Simulation summary

| formula | symmetry | case | method | remark | result |
|---|---|---|---|---|---|
| gas-phase reaction ZnH(OiPr) → Zn(OiPr) + H | - | - | a collision-limit estimate on CCSD(T)//PBE0-D3(BJ) | not checked against measurements | log10 k∞ (s⁻¹), upper bound, 200 °C -21.6; log10 k∞ (s⁻¹), upper bound, 300 °C -15.0; log10 k∞ (s⁻¹), upper bound, 400 °C -10.3 |
| (110) silicon with HfO2 over an interlayer of SiO2 | - | Hf atom (bonded to 5 O at 1.91 to 2.17 Å; 2.3 Å into the amorphous HfO2 from the SiO2/HfO2 interface nearest the channel's upper face) in a stack | HSE06 ΔSCF | atoms' shifts narrowly missed their lab check; one small model of the interface; a final state kept from drawing electrons into an empty level; the frozen core made Hf's shifts 21% too large in test molecules | Hf 4f CLS vs. mean BE inside a-HfO2 0.19 eV |
| reaction Rh(acac)(CO)2* → Rh(CH3C(O)CHC(CH2)O)(CO)2* + H* on Rh(111) precovered with 10.2 O per nm² | - | 1.57 nm² cell, acac: acetylacetonate | harmonic transition-state theory on optB88-vdW//rev-vdW-DF2 | the same calculation in rev-vdW-DF2 missed its lab check on clean surfaces' barriers; may be too fast, as any rise to the separated fragments isn't counted | log10 of the forward rate constant in s⁻¹ at 200 °C -3.1; log10 of the forward rate constant in s⁻¹ at 300 °C -0.3; log10 of the forward rate constant in s⁻¹ at 400 °C 1.6; decadic logarithm of the reactive sticking coefficient at 300 °C in the absence of blocking by the layer -6.9 |
| amorphous phase of In-Ga-Zn-O with 1:3:6 cation stoichiometry | - | O atom (neighbours Ga at 1.81 Å (which has 4 O), Zn at 1.88 Å (4 O), Zn at 1.91 Å (4 O); 2.96 Å from the defect) at an O vacancy (charge +2; the missing O was bonded to 1 Ga and 3 Zn; nearest metals Zn at 2.0 Å, Zn at 2.5 Å, Zn at 2.7 Å, Ga at 2.8 Å and Ga at 3.1 Å) | r²SCAN ΔSCF | not checked against measurements; a learned potential made the glass; includes a lasting rearrangement of the glass; without the cell's charged background, about 0.2 eV higher per unit of positive charge | O 1s binding energy relative to the average for oxygen in the defect-free film -0.41 eV |
| diffusion of the O vacancy in bulk rock-salt MgO | - | charge 0 | r2SCAN | not checked against measurements; not relaxed in its magnetic state | migration energy barrier 4.68 eV |
| rearranged amorphous Si3N4 with NH2 and NH groups | - | one impact of a neutral 50 eV Ar atom, incident along the normal, on a line that passes 1.12 Å from N 4.2 Å below the top and 0.41 Å from Si 5.2 Å below the top, slab at 0 K | r²SCAN molecular dynamics | not checked against measurements; one trajectory, not a mean; a learned potential made the glass | number of target bonds broken and not re-formed 0.00 |
| polar o-HfO2 co-doped on the cation sublattice with In (12.5%) and Nb (12.5%) | - | stress-free, one quasi-random Hf24In4Nb4O64 cell, uniform polarization reversal with the polar and spacer layers swapping roles | r²SCAN+rVV10 | not checked against measurements | energy barrier for polarization reversal 57.8 meV per formula unit; end-point energy difference of the switching path (final minus initial) at fixed dopant arrangement 0.5 meV per formula unit; switched charge density along c divided by two (Ps) 53.8 μC cm⁻² |
| reaction RuCp2(g) + 1/3 Si3H8(g) → RuSi(s) + 2 CpH(g) + 1/3 H2(g) | - | - | ωB97M(2) with measured sublimation enthalpies and rev-vdW-DF2's formation energy of the solid | the same calculation in ωB97M-V missed its lab check | heat of reaction at 298 K (ΔH) -0.63 eV |
| gas-phase reaction NiCl2(cod) → NiCl(cod) + Cl | - | cod: 1,5-cyclooctadiene | CCSD(T)//PBE0-D3(BJ) | a ground state's spin is unsure | BDE_298 227.8 kJ mol⁻¹ |
| antiparallel 2L HfSe2 at the AbC AcB → AbC BaC sliding midpoint | - | under a vertical pressure of 1 GPa, sites lettered from the bottom, anions in capitals | optB86b-vdW | not checked against measurements; sensitive to the choice of valence shells | total energy (enthalpy) minus that of the AbC AcB stacking 19.10 meV per unit cell; distance from the top atomic plane of the lower layer to the bottom atomic plane of the upper layer 3.065 Å |
| Ti2N | P42/mnm | dissolved Cu, rich limits set by the pure elements or spontaneous vacancies, ignoring other compounds | optB86b-vdW on r²SCAN geometries | not checked against measurements | equilibrium activation energy for diffusion by the interstitial mechanism, relative to its most stable site (Ti-rich limit) 0.53 eV; equilibrium activation energy for diffusion by the interstitial mechanism, relative to its most stable site (N-rich limit) 2.42 eV |
| TaPt3 | P21/m, no. 11 | r2SCAN structure, axes a < b < c | r2SCAN | - | Fermi velocity averaged over the Fermi surface 4.03 ×10⁵ m/s |